Simulation summary

1. monoclinic ZrO2, scandium dopant on a zirconium site, total magnetization (μB): 2 for q = +1, 1 for q = 0, metastable minimum for q = 0: DD-r²SCAN (remark: the same atoms are lower as another defect; from an extrapolated curve; such values missed their lab check) lattice relaxation energy in charge state +1, starting from the relaxed structure of charge state 0 1.14 eV, Huang–Rhys factor on the q = +1 potential energy surface, starting from the q = 0 structure 30
2. pristine cobalt (0001) substrate, C atom (in CH3; bonded to 3 H, and to 3 Co of the surface) of reacted ZnMe2 (split into CH3Zn (on Co) and CH3 (on Co)), adsorption density 1.19 nm⁻²: RPBE ΔSCF on r²SCAN+rVV10 geometries (remark: its lab check passed, but had no case like this; other products may be lower) C 1s core-level binding energy relative to EF (calibrated against one experimental peak) 283.86 eV
3. hexagonal TiB2 (No. 191), vacancy-assisted tin migration, at a Ti lattice site with a paired Ti vacancy, rich limits bounded by the pure elements or by spontaneously forming vacancies, no competing compounds included: optB86b-vdW on r²SCAN geometries (remark: the same calculation in r2SCAN missed its lab check; may not be converged with the cell's size; an upper bound; diffusion in real samples may be far faster) Ea for diffusion, equilibrium cv, Ti-rich 10.36 eV, Ea for diffusion, equilibrium cv, B-rich 7.07 eV
4. single iridium adatom at the B-type step edge, with its triangular microfacet, on silver (111): transition-state theory on RPBE with r²SCAN+rVV10's prefactor (remark: the same calculation in r2SCAN+rVV10 missed its lab check on barriers; the adatom is metastable, as it's lower once it enters or rearranges the surface; functionals disagree on its spin) jump rate per path over the step edge to the lower terrace at 25 °C 42 s⁻¹, jump rate per path over the step edge to the lower terrace at 100 °C 5900 s⁻¹, jump rate per path over the step edge to the lower terrace at 250 °C 1.6e+06 s⁻¹, jump rate per path over the step edge to the lower terrace at 400 °C 3.6e+07 s⁻¹
5. bixbyite (Ia-3) In2O3 with a hydroxylated (111) face carrying bridging OH at an areal density of 3.4 nm⁻², surface In atom (bonded to 5 O, and to N of the adsorbate; 1.5 Å below the adsorbate-free surface's top heavy atom) beside the adsorbed product of the step O-H* + Ta(NMe2)5 → O-Ta(NMe2)4* + HNMe2, adsorption density 0.56 nm⁻²: PBEsol ΔSCF on r²SCAN+rVV10 geometries (remark: its lab check passed, but had no case like this; the product may have lower forms) indium 3d5/2 core-electron binding energy shift (ΔCEBE) from the same level in the substrate 0.08 eV
6. amorphous indium gallium zinc oxide with an atomic ratio of In:Ga:Zn = 1:3:2, O atom (bonded to 1 In, 1 Ga and 1 Zn; 2.95 Å from the defect) at interstitial H (charge -1; as H on metal; nearest metals Zn at 1.7 Å, Zn at 1.7 Å, Ga at 2.6 Å, Ga at 3.0 Å and Zn at 3.6 Å): LAK on r²SCAN geometries (remark: such values missed their lab check; a learned potential made the glass; usually not the lowest form at this charge) C_Q(¹⁷O) 5.13 MHz
7. interfacial diffusion of Ca at the Rh(111)/α-Al2O3(0001) coincidence interface with Al termination, 3:1 coincidence cell, rotation angle 30°, Al2O3 strained by -2.2% and -2.2%: RPBE (remark: the same calculation in r2SCAN missed its lab check; an idealized interface; the cell's two interfaces act on each other across the thin layer) energy of substitutional Ca relative to the lowest-energy Ca configuration there 0.14 eV, energy of the Ca–vacancy complex on Rh sites above the most stable Ca configuration there 0.00 eV
8. fully OH-capped 4H-SiC(0001) surface, one OH per topmost Si, ordered monolayer of the aminosilane C6H17NSi (O-H* + R-SiMe2(NMe2) → O-SiMe2R* + HNMe2, R = ethyl), molecules packed at 2.44 per nm², 1 to a cell: optB88-vdW on rev-vdW-DF2 geometries (remark: not checked against measurements; on the hexagonally stacked one of this polytype's two terraces) ΔE_rxn per molecule (vs uncoated surface + gas, negative if favourable) -0.41 eV
9. reaction PtF6* → PtF5* + F* on Si-terminated PtSi(011) (axes b < a < c) precovered with 5.1 F per nm², 1.58 nm² surface supercell: optB88-vdW//rev-vdW-DF2 (remark: the same calculation in rev-vdW-DF2 missed its lab check on clean surfaces' barriers; the surface itself rearranges; an adsorbed state may be short-lived; the barrier may be too high, as the path starts above the reactants' lowest state; the layer rearranges into a higher form than its reference, and a lower one may exist; a lower path, on which other bonds change too, may exist; further bonds break past the saddle) activation energy from the adsorbed reactant 0.39 eV
10. ordered Hf0.5Zr0.5O2 (No. 7), vacancy-silicon pair (v_O–Si_Hf), polar orthorhombic phase, Hf and Zr in alternate (001) planes, charge -1, spin 1/2, on the O site with 2 Hf and 1 Zr at a mean 2.11 Å, about C1 symmetry, nucleus: Zr with 7 O at 2.09 to 2.29 Å, 3.12 Å from the atom with the most spin: DFT-HSE06 (remark: the isotropic part is numerically unsure by about 3 MHz; the isotropic part lacks core polarization) a_iso(⁹¹Zr) 14.1 MHz
11. second transition state in the aqueous cleavage of the Si-C bond of SiF3-CH2SiH3 (a cluster model of SiC or SiCO) by two HF, 3 further explicit waters, etchant at 1 mol/L, its parts already together, associative path; at this point: Si-F forms, Si-C breaks and H transfer: ωB97M-V/SMD//B3LYP-D4 WBI(Si–C_leaving) 0.51, net atomic charge of the silicon centre from intrinsic atomic orbitals 2.03 e, partial charge on the leaving carbon from intrinsic atomic orbital analysis -1.10 e, bond order (Wiberg) of the nascent Si–F bond 0.04
12. •Si≡(Ge,O,Si) dangling bond near the interface of the HfO2/SiO2/Si0.5Ge0.5(001) stack with the Si0.5Ge0.5 strained to Si, 0.4 Å into the Si0.5Ge0.5 from interface 4, the lower (001) face of Si0.5Ge0.5 against SiO2, total charge 0, reaction: Si• + H2O → Si-OH + H: HISS (remark: one path at one site in one model; the released atom ends up bonded, not free; not checked against measurements) apparent activation energy relative to the separated neutral dangling bond and gas-phase H2O 0.30 eV, final-state energy on the reaction path, measured from the unreacted neutral dangling bond and isolated H2O -1.49 eV
13. Cl on O's site in amorphous In-Ga oxide (In:Ga = 1:5), mean over sites: HSE06 + transition-state theory with r²SCAN prefactors (remark: a learned potential made the glass; not checked against measurements; a lower hop is often missed; one hop doesn't show how mobile it is) log₁₀ of the minimum-barrier Cl site-to-site hop rate (per s), charge +1, at 100 °C -14.9, log₁₀ of the minimum-barrier Cl site-to-site hop rate (per s), charge +1, at 250 °C -6.9, log₁₀ of the minimum-barrier Cl site-to-site hop rate (per s), charge +1, at 400 °C -2.4
14. hydroxylated (-111) surface of monoclinic HfO2 with 2.3 terminal OH/nm² and 2.3 bridging OH/nm², band of the Si-Cl stretch of Cl bonded to Si (mixed with the skeletal bend at Si bonded to three Cl and two O; one mode per cell) at the reacting site after the step O-H* + SiCl4 → O-SiCl3* + HCl, 1.3 nm² supercell: rev-vdW-DF2 (remark: the product may have lower forms) average interatomic distance in the bonds that stretch 2.128 Å
15. fluorinated MgO(111), with 13.1 F per nm², reaction Mg* + F* + HCl(g) → MgCl* + HF(g) at a top Mg atom (originally bonded to 3 O and 3 F), surface unit cell of 1.22 nm²: RPBE//r²SCAN+rVV10 (remark: not checked against measurements) ΔE_uptake of the ligand 0.91 eV
16. orthorhombic Mo2C (No. 60), vacancy-assisted vanadium migration, Mo-site substitution plus Mo vacancy, a < c < b cell convention: DFT-r2SCAN (remark: a structure wasn't relaxed in its final electronic state) net atomic charge of V from Bader analysis, lowest-energy state 1.19 e, magnetic moment of V in the lowest-energy state 0 μ_B, ground-state relaxation volume -6.5 Å^3, shortest V-C distance in the lowest-energy state 2.03 Å
17. α-quartz SiO2, fluorine-carbon pair (F_O–C_O), total magnetization (μB): 1 for q = +2, 0 for q = +1, metastable minimum for q = +1: HISS (remark: one charge is never the lowest (negative U); a lower electronic state was found; the pair isn't bound at some charges; one vibration describes it poorly; such values missed their lab check) Huang–Rhys factor on the q = +2 potential energy surface, starting from the q = +1 structure 46, effective mode energy in charge state +2, one-dimensional +2/+1 configuration coordinate 48 meV, Huang–Rhys factor on the q = +1 potential energy surface, starting from the q = +2 structure 59, effective mode energy in charge state +1, one-dimensional +2/+1 configuration coordinate 37 meV, emission FWHM at 0 K for electron capture in charge state +2 0.57 eV, emission bandwidth at 0 K for hole capture by a center of charge +1 0.49 eV
18. bare Cu(100), Si atom (in Cl5Si2; bonded to 2 Cl and Si, and to 2 Cu of the surface) of reacted Si2Cl6 (split into Cl5Si2 (on Cu) and Cl (on Cu)), coverage 0.99 per nm²: r²SCAN ΔSCF on r²SCAN+rVV10 geometries (remark: its lab check passed, but had no case like this; other products may be lower) Si 2p3/2 core-level binding energy relative to EF (calibrated against one experimental peak) 100.97 eV
19. amorphous indium zinc oxide with an atomic In:Zn ratio of 2:1, Zn atom (bonded to 4 O; 3.32 Å from the defect) at an O vacancy (charge +2; the missing O was bonded to 3 In; nearest metals In at 2.0 Å, In at 2.3 Å, Zn at 3.3 Å, In at 3.3 Å and In at 3.6 Å): DFT-r2SCAN (remark: not checked against measurements; a learned potential made the glass; the structure isn't a minimum in HSE06; includes a lasting rearrangement of the glass; without the cell's charged background, about 0.2 eV higher per unit of positive charge; with the core hole its sign may differ) Zn 1s binding energy shift in the initial-state approximation, relative to the Zn mean in the pristine film 0.28 eV, initial-state Zn 1s core-level binding energy shift relative to the same atom in the defect-free structure -0.35 eV
20. Ta on the Al sublattice at the Σ5 (310)[001] symmetric tilt GB of Cu3Au-type Al3Sc, A = 1.06 nm² per solute: DFT-r2SCAN (remark: not checked against measurements) Rice-Wang change in work of separation per solute atom, solute left in its as-cleaved position (negative if embrittling) 1.04 eV, solute-induced change in work of separation, without solute migration to a more stable surface site 0.16 J m-2, solute segregation energy to the free surface of Al3Sc, substitutional bulk reference, no migration to another surface site after cleavage (negative favours segregation) -0.47 eV
21. wurtzite ZnO with Ca on 25% of the cation sites, (0001) film at +3% biaxial strain, one quasi-random Zn36Ca12O48 cell: DFT-PBEsol (remark: not checked against measurements) κ⊥ (static, perpendicular to c, fixed strain) 9.90, static dielectric constant along c at fixed strain 12.44
22. amorphous indium gallium zinc oxide with an atomic ratio of In:Ga:Zn = 1:1:4, Ga atom (bonded to 4 O; 2.78 Å from the defect) at an O vacancy holding two H (charge +2; as one H on metal and a hydroxyl; the missing O was bonded to 2 In and 2 Zn; nearest metals In at 1.9 Å, Zn at 2.1 Å, Zn at 2.2 Å, Ga at 3.1 Å and In at 3.2 Å): DFT-r2SCAN (remark: such values missed their lab check; a learned potential made the glass) ⁷¹Ga quadrupole coupling constant (C_Q) -27.5 MHz, asymmetry ηQ of the quadrupole coupling tensor 0.41
23. Ti_Si at the coincidence interface of tetragonal WSi2(110) with 3C-SiC(111) terminated by Si, most stable site, solute coverage 1 atom per 0.71 nm², 4:9 coincidence cell, 0.2° rotation, SiC strained -1.7% and -2.5%: DFT-r2SCAN (remark: an idealized interface, with no sites tried inside the SiC) closest Ti-C separation at the solute atom 2.42 Å, closest Ti-Si separation at the solute atom 2.57 Å, closest Ti-W separation at the solute atom 2.64 Å, QTAIM charge of the Ti solute 1.33 e, local magnetic moment of the Ti solute from Hirshfeld analysis 0.00 μ_B, Voronoi volume of the Ti solute 14.4 Å^3
24. amorphous In-Zn oxide (In:Zn = 5:1), O atom (bonded to 3 In; 3.38 Å from the defect) at an O vacancy (charge +2; the missing O was bonded to 2 In and 2 Zn; nearest metals Zn at 2.3 Å, In at 2.4 Å, In at 2.4 Å, Zn at 2.7 Å and In at 3.8 Å): HSE06 on r²SCAN geometries (remark: such values missed their lab check; a learned potential made the glass) C_Q(¹⁷O) 5.68 MHz